DFT results

rev-vdW-DF2 run on ZrOS (P3m1, trigonal), free-standing 2D crystal, 1-layer (remark: doubtful) finished: electron affinity χ = 3.2 eV
HSE06@PBE run on SnGeSi4(010) surface (Imm2, orthorhombic), hydrogen-terminated film, 12.0 Å thick finished: electron affinity χ = 3.4 eV
rev-vdW-DF2 run on Ge5C3(010) surface (Cm, monoclinic), t_film = 6.7 Å finished: electron affinity χ = 4.4 eV
PBE+D3(BJ) run on GeSiO4(001) surface (C2, monoclinic), t_film = 19.0 Å finished: electron affinity χ = 5.4 eV
RPBE run on alpha-quartz SiO2(0001) surface (P3_221, trigonal), t_film = 5.4 Å finished: electron affinity χ = 4.2 eV; vs experimental value: SiO2 (phase not stated): electron affinity = 0.9 eV
optB86b-vdW run on 4H-SnS2, free-standing 2D crystal, 3-layer-thick film finished: electron affinity χ = 5.5 eV; vs experimental value: SnS2 (P-3m1): electron affinity = 4.2 eV
PBE+D3(BJ) run on TaNbMo2O11 (R3m), sheet, 2 layers (remark: doubtful) finished: electron affinity χ = 6.4 eV
r²SCAN run on Sn2Pt2Se5S3, free-standing 2D crystal (remark: doubtful) finished: electron affinity χ = 4.7 eV
revPBE+D3(BJ) run on Rb2ClI(110) surface (P4/mmm, tetragonal), t_film = 14.6 Å finished: electron affinity χ = 0.8 eV
HSEsol run on AgCuCl2 (silver copper chloride) (P3m1, trigonal), (11-20) facet, t_film = 3.9 Å finished: electron affinity χ = 3.4 eV
r²SCAN+D3(BJ) run on SnSSe (P21/m), sheet, 2 layers finished: electron affinity χ = 5.2 eV
HSE06@PBE run on AlBN2(010) surface (Cm, monoclinic), t_film = 4.1 Å finished: electron affinity χ = 3.2 eV
PBE+D3 run on MgCd2Te3 (magnesium cadmium telluride) (Imm2, orthorhombic), (010) facet, t_film = 13.7 Å finished: electron affinity χ = 3.8 eV
GGA-PBEsol run on SnSi3CGe3 (Cm), (010) surface, 3.8 Å film finished: electron affinity χ = 4.2 eV
PBE+D3 run on KAlTe2 (potassium aluminum telluride) (I4/mcm, tetragonal), (101) facet, t_film = 5.3 Å finished: electron affinity χ = 2.3 eV
optB88-vdW run on Cd2ZnTe3 (Imm2), (010) surface, 20.2 Å film finished: electron affinity χ = 4.0 eV
DFT-LDA run on InGa4P5 (R3m), (11-20) surface, 3.9 Å film finished: electron affinity χ = 3.8 eV
GGA-PBEsol run on NaYF4 (sodium yttrium fluoride), (11-20) thin film, ≈8-Å-thick layer, film plane {110} in the underlying cubic frame finished: electron affinity χ = 1.2 eV
r²SCAN+D3(BJ) run on Hf4TiSnS12 (hafnium titanium tin sulfide) (P-1, triclinic), free-standing 2D crystal, 1-layer finished: electron affinity χ = 5.8 eV
GGA-PBE run on h-MgO(11-20) surface (P6_3/mmc, hexagonal), t_film = 5.3 Å finished: electron affinity χ = 2.4 eV; vs experimental value: MgO (Fm-3m): electron affinity = 0.85 eV
GGA-PBE run on Hf2S3O(001) surface (P2_1, monoclinic), t_film = 19.7 Å finished: electron affinity χ = 3.7 eV
r²SCAN run on Ta2O5 (tantalum oxide) (Cmmm, orthorhombic), (010) facet, t_film = 19.5 Å finished: electron affinity χ = 4.5 eV; vs experimental value: Ta2O5 (phase not stated): electron affinity = 3.2 eV
GGA-PBE run on HfO2 (hafnium oxide) (P4_2/nmc, tetragonal), (100) facet, t_film = 8.8 Å finished: electron affinity χ = 1.9 eV; vs experimental value: HfO2 (phase not stated): electron affinity = 2.7 eV
HSE06@PBE run on B2O3 (R-3c), sheet, 2 layers finished: electron affinity χ = 1.6 eV
PBE0@PBE run on scheelite-type PbWO4(001) surface (I4_1/a, tetragonal), t_film = 11.9 Å finished: electron affinity χ = 3.3 eV
PBE0@PBE run on Sn5ZnO6 (tin zinc oxide) (Pmm2, orthorhombic), free-standing 2D crystal, 2-layer-thick film (remark: doubtful) finished: electron affinity χ = 2.4 eV
DFT-LDA run on GaSe (gallium selenide), neutral Se vacancy in a sheet, 32-atom host supercell finished: electron affinity χ = 4.0 eV
r²SCAN run on MgCdTe2 (magnesium cadmium telluride) (I-42d, tetragonal), (110) facet, t_film = 9.1 Å finished: electron affinity χ = 3.3 eV
PBE0@PBE run on SnGeO4 (P21/c), (010) surface, 4.7 Å film finished: electron affinity χ = 5.7 eV
GGA-PBEsol run on ThOS(100) surface (P4/nmm, tetragonal), t_film = 7.9 Å finished: electron affinity χ = 2.9 eV
HSE06@PBE run on zinc-blende SiGe(110) surface (F-43m, cubic), hydrogen-terminated film, 5.9 Å thick finished: electron affinity χ = 2.9 eV
WC run on WSeTe, substitutional Bi on the W site in a sheet, 1 in every 12 substituted finished: electron affinity χ = 4.8 eV